formula; symmetry; method; V/N [A^3/atom]
Ti2Co2Ni2GaAl; P-4m2, #115; DFT (r2SCAN); 12.5